r2SCAN on HSE06 geometries predicts that the N_O-Mg_Al associate in α-aluminum oxide [R3̄c] (charge +1, spin 1/2, about C1 symmetry, nucleus: Al with 6 O at 1.83 to 1.98 Å, 2.84 Å from the atom with the most spin) has an e²qQ/h of ²⁷Al of 4.65 MHz and a spin density integrated over the atom's Voronoi cell of 0.009 electrons.